First-principles data

WC predicts that AsFe₄P (P2₁/m) (ferromagnetically ordered) has a net magnetic moment of 1.0 μB per atom.
DFT-r2SCAN gives Mn₃Co₂Ni intermetallic (P-3m1) a net magnetic moment of 2.2 μB per atom.